{"compound": "an O vacancy in amorphous In-Ga-Zn oxide (In:Ga:Zn = 3:2:1)", "method": "DD-PBE0 + transition-state theory with r²SCAN prefactors", "remark": "a learned potential made the glass; not checked against measurements", "standard deviation over samples of Ea for defect diffusion, charge state +2, T from 100 to 400 °C [eV]": 0.24}
{"compound": "the reaction Ru(C6H6)(chd)(g) + AlH3(N(CH3)3)(g) → RuAl(s) + C6H6(g) + 3/4 N(CH3)3(g) + 13/4 C2H4(g) + 1/4 HCN(g)", "system": "chd: 1,3-cyclohexadiene", "method": "optB88-vdW//rev-vdW-DF2", "remark": "this method missed its lab check, putting depositions too far uphill", "ZPE-uncorrected reaction energy (electronic energies only) [eV]": -0.88, "reaction free energy at 200 °C with each gas at 1 bar [eV]": -3.42, "reaction free energy at 300 °C with each gas at 1 bar [eV]": -3.94, "reaction free energy at 400 °C with each gas at 1 bar [eV]": -4.46}
{"compound": "OH-terminated α-cristobalite SiO2(101) with 4.9 single Si-OH groups per nm²", "system": "loss peak (mostly the C-O stretch of CO bonded to Ru) in the infrared difference spectrum (after less before, reacting groups only, field normal to the surface, 20 cm-1 line width) of the step O-Ru(C5H5)(CO)2* + H2O → O-Ru(OH)(CO)2* + CpH (earlier: RuCpEt(CO)2 binds at O-H and loses Et as C2H6), cell area 1.6 nm²", "method": "r²SCAN+rVV10", "remark": "such values missed their lab check in r2SCAN+rVV10; the product may have lower forms", "harmonic vibrational frequency [cm-1]": 2035}
{"compound": "gaseous Mo(NH2)4", "method": "r²SCAN-D4//ωB97X-D3(BJ)", "singlet–triplet splitting E(T) − E(S) [kJ/mol]": 14.5}
{"compound": "monoclinic hafnium dioxide", "system": "complex formed by lanthanum replacing hafnium and carbon replacing oxygen, charge +2, spin 1/2, on the O site with 3 Hf at a mean 2.08 Å, about C1 symmetry, nucleus: La with 7 O at 2.23 to 2.90 Å, part of the defect, 3.22 Å from the atom with the most spin", "method": "PBEsol on HSE06 geometries", "remark": "the isotropic part lacks core polarization", "isotropic part of the ¹³⁹La hyperfine tensor [MHz]": 14.7, "anisotropic HF constant b of ¹³⁹La (defined by A∥ = a + 2b) [MHz]": 5.10}
{"compound": "2H-aluminium nitride", "system": "beryllium replacing aluminum", "method": "DD-RSH-CAM", "remark": "this method missed its lab check", "ε(+/0) − Ev [eV]": 0.30, "Ec − ε(+/0) [eV]": 6.10}
{"compound": "adsorbate-free buckled-dimer Ge(100)-p(2×2) surface", "system": "one impact of a neutral 15 eV Ar atom, arriving at 90° to the surface plane, directed at a point 0.1 Å from the highest germanium atom, line of approach 0.10 Å from top Ge and 1.87 Å from Ge 1.6 Å down from the top, target at 0 K", "method": "r²SCAN molecular dynamics", "remark": "not checked against measurements; the slab is thin for this impact; not converged with the k-mesh; one trajectory, not a mean", "number of ruptured slab bonds left unhealed between the remaining atoms after relaxation": 5, "post-relaxation number of new bonds between the remaining slab atoms": 11}
{"compound": "amorphous Ga-Zn-O with Ga:Zn = 5:1", "system": "Ga atom (bonded to 4 O; 3.60 Å from the defect) at interstitial H (charge -1; as a hydroxyl; nearest metals Ga at 2.4 Å, Ga at 2.5 Å, Ga at 2.6 Å, Ga at 2.6 Å and Ga at 2.9 Å)", "method": "HSE06 on r²SCAN geometries", "remark": "such values missed their lab check; a learned potential made the glass; metals trap two of the electrons; includes a lasting rearrangement of the glass", "NQCC C_Q for Ga-71 [MHz]": 19.3}
{"compound": "amorphous Ga-Zn-O with Ga:Zn = 1:2", "system": "Zn atom (bonded to 4 O; 3.77 Å from the defect) (the lower in coupling of 2 such) at an O vacancy with one H 3.8 Å away (charge -1; as H on metal; the missing O was bonded to 2 Ga and 1 Zn; the metals nearest to the vacant site are Zn at 1.7 Å, Ga at 1.8 Å, Zn at 2.1 Å, Zn at 2.4 Å and Zn at 2.8 Å)", "method": "LAK on r²SCAN geometries", "remark": "such values missed their lab check; a learned potential made the glass; metals trap two of the electrons, and in HSE06 such forms are almost never as stable as charge +1", "⁶⁷Zn C_Q [MHz]": 15.3}
{"compound": "3C-carborundum", "space_group": "F-43m, No. 216", "system": "complex formed by a carbon-on-silicon antisite and a carbon-on-silicon antisite, 3C polytype, charge +1, spin 1/2, about Cs symmetry, nucleus: C with 4 C at 1.57 to 1.67 Å, part of the defect, 1.57 Å from the atom with the most spin", "method": "r²SCAN on HSE06 geometries", "remark": "in a test radical the isotropic part was over 25% off the all-electron value", "¹³C Fermi contact term a [MHz]": -22.5, "¹³C anisotropic hyperfine parameter b (A∥ = a + 2b) [MHz]": 0.65}
{"compound": "amorphous 1:1:4 indium-gallium-zinc oxide", "system": "O atom (bonded to 1 Ga and 3 Zn; 3.98 Å from the defect) at interstitial H (charge +1; as a hydroxyl; nearest metals Zn at 2.4 Å, Ga at 2.4 Å, Zn at 2.6 Å, In at 2.7 Å and Ga at 3.3 Å)", "method": "HSE06 on r²SCAN geometries", "remark": "such values missed their lab check; a learned potential made the glass; includes a lasting rearrangement of the glass; the sign means little, as η is near 1", "¹⁷O quadrupole coupling constant (C_Q) [MHz]": 1.84}
{"compound": "H-saturated Si(100)-2×1 (two H per dimer, one on each Si)", "system": "band of the antisymmetric C-H stretch of CH3 bonded to N (the lower in wavenumber of 2 such; 2 modes per cell) at the reacting site after the step Si-H* + Mo(NtBu)2(NMe2)2 → Si-Mo(NtBu)2(NMe2)* + HNMe2, cell area 1.2 nm²", "method": "rev-vdW-DF2", "remark": "not checked against measurements; the product may have lower forms", "IR band intensity per simulation cell (electric field along the surface normal) [km/mol]": 11}
{"compound": "iridium(IV) oxide", "space_group": "P4_2/mnm, No. 136", "system": "Ag_i diffusion", "method": "DFT (r2SCAN)", "remark": "not checked against measurements; a structure wasn't relaxed in its final electronic state", "energy barrier for migration parallel to [001] [eV]": 0.05, "migration energy for three-dimensional diffusion [eV]": 2.59, "solution energy at the highest saddle point, relative to bulk Ag [eV]": 5.82}
{"compound": "diamond(111), with one H on each top C atom", "system": "etch step (*C)2CH2 + H(g) → (*C)CH3 + *C• (H• breaking the C-C back bond; once the site has reacted with 1 H2), 0.88 nm² cell", "method": "rev-vdW-DF2//r²SCAN+rVV10", "remark": "r2SCAN+rVV10 missed its lab check on barriers; semilocal DFT tends to lower or remove radicals' barriers", "reaction barrier with respect to the adsorbed reactant [eV]": 0.93, "energy of the transition state relative to the isolated reactants [eV]": 0.75, "overall barrier height, max(Ej − Ei) for state j after state i [eV]": 0.93}
{"compound": "a-TiSi2O6", "system": "one NO molecule, static, min.-energy site, 1 cell, d(center–nearest atom) = 2.49 Å in pristine glass, min. contact d(N···Ti) = 2.73 Å", "method": "r²SCAN+rVV10", "remark": "a learned potential made the glass; bonds of the glass change; the search can miss sites where the gas takes an electron or reacts; counted from a lower form of the glass", "highest harmonic eigenfrequency of the guest with the glass immobilised [cm-1]": 1980, "2nd highest harmonic normal-mode frequency of the gas species with the glass network fixed [cm-1]": 210, "3rd highest harmonic vibrational wavenumber of the guest in the rigid glass [cm-1]": 200, "4th highest guest harmonic frequency in the frozen-host approximation [cm-1]": 110, "5th highest guest harmonic frequency in the frozen-host approximation [cm-1]": 90, "6th highest guest harmonic frequency in the frozen-host approximation [cm-1]": 50}
{"compound": "amorphous In-Ga-Zn oxide (In:Ga:Zn = 4:1:1)", "system": "Ga atom (bonded to 5 O at 1.83 to 2.15 Å), defect-free, quenched sample 6", "method": "r²SCAN with semicore states", "remark": "such values missed their lab check; a learned potential made the glass", "NQCC C_Q for Ga-71 [MHz]": -7.8}
{"compound": "reaction Ru(cymene)(chd)* → Ru(cyclo[C(CH(CH3)2)CHCHC(CH2)CHCH])(chd)* + H* on Ru(0001) precovered with 5.0 O per nm²", "system": "1.59 nm² cell, chd: 1,3-cyclohexadiene, cymene: p-cymene", "method": "rev-vdW-DF2", "remark": "this method missed its lab check on clean surfaces' barriers", "ETS − EIS, with the adsorbed reactant as initial state [eV]": 0.35, "ΔETS relative to the clean surface (gas-phase reference for both) [eV]": 0.35}
{"compound": "gas-phase oxidative addition Ru(cod)(CO)2 + CH3CH2I → Ru(C2H5)(cod)I(CO)2", "system": "cod: 1,5-cyclooctadiene", "method": "transition-state theory with Eckart tunneling on r²SCAN-D4//ωB97X-D3(BJ)", "remark": "the same calculation in ωB97M-V missed its lab check on rates; may be far slower at low pressure; backside and radical paths weren't searched", "log10 of the high-pressure-limit rate constant (cm³ molecule⁻¹ s⁻¹) at 100 °C": -24.6, "log10 of the high-pressure-limit rate constant (cm³ molecule⁻¹ s⁻¹) at 200 °C": -22.8, "log10 of the high-pressure-limit rate constant (cm³ molecule⁻¹ s⁻¹) at 300 °C": -21.6, "log10 of the high-pressure-limit rate constant (cm³ molecule⁻¹ s⁻¹) at 400 °C": -20.8}
{"compound": "amorphous 1:3:6 indium-gallium-zinc oxide", "system": "O atom (bonded to 1 In, 1 Ga and 1 Zn at 1.82 to 2.06 Å) (the 3rd highest in coupling of 3 such), no defects, quench #7", "method": "r²SCAN with semicore states", "remark": "such values missed their lab check; a learned potential made the glass", "¹⁷O quadrupole coupling constant (C_Q) [MHz]": 4.95}
{"compound": "bare tetragonal SrTiO3(001), SrO-ended", "system": "ordered monolayer of the thiol C4H10S (R-SH → RS* + H*, R = butyl, H* on a surface anion), 3.3 molecules/nm², 1 per cell", "method": "rev-vdW-DF2", "remark": "not checked against measurements", "SAM formation energy per molecule vs the unfunctionalized surface and gas-phase precursor (negative if exothermic) [eV]": -1.59, "ΔE_rxn per unit area (vs uncoated surface + gas, negative if exothermic) [eV/nm²]": -5.2}
{"compound": "gaseous GeH2Cl2", "system": "name: dichlorogermane", "method": "binary-encounter-Bethe (BEB) theory on G0W0 levels//ωB97X-D3(BJ)", "remark": "not checked against measurements", "total ionisation cross section σ_ion for 12 eV electrons [Å²]": 0.0370, "total ionisation cross section σ_ion for 15 eV electrons [Å²]": 1.40, "total ionisation cross section σ_ion for 20 eV electrons [Å²]": 4.20, "total ionisation cross section σ_ion for 30 eV electrons [Å²]": 7.89, "total ionisation cross section σ_ion for 50 eV electrons [Å²]": 10.5, "total ionisation cross section σ_ion for 70 eV electrons [Å²]": 10.8}
{"compound": "SiO2 layer on the (110) surface of silicon", "system": "Si atom (bonded to 1 B at 2.07 Å and 3 Si at 2.36 to 2.40 Å; bonded to the added B; 0.8 Å into the Si from the interface) at a Si dangling bond (backed by two O and one Si) with B in place of the Si (charge 0; 1.0 Å into the amorphous SiO2 from the interface) in a stack", "method": "hybrid DFT (HSE06)", "remark": "one small model of the interface", "ground-state IAO charge of Si [e]": -0.05}
{"compound": "single Co adatom on 1 ML pseudomorphic Rh/Cu(111)", "method": "DFT-PBEsol", "remark": "the same calculation in r2SCAN+rVV10 missed its lab check on metal adatoms; the added element's arrangement is assumed", "atomic adsorption energy with respect to the isolated atom (negative means binding) [eV]": -4.216}
{"compound": "Al substituting for Ta at the (10-12) twin boundary in WC-type TaN", "system": "one solute atom per 0.69 nm²", "method": "DFT-PBEsol", "remark": "not checked against measurements", "segregation energy at the most stable site, relative to a substitutional site in bulk TaN (negative = favorable segregation) [eV]": -1.04}